| formula | space group | functional | elastic stiffness constant C13 [GPa] | elastic stiffness constant C33 [GPa] | elastic stiffness constant C44 [GPa] | melting point [K] | ν (Hill average) | longitudinal sound velocity v_l (polycrystalline) [km/s] | experiment |
|---|---|---|---|---|---|---|---|---|---|
| Ga₂Sr | P6/mmm, hexagonal | GGA-PBEsol | 21.96 | 66.42 | 29.34 | 1201 | 0.206 | 4.291 | melting point = 1045 °C (congruent, thermal analysis) |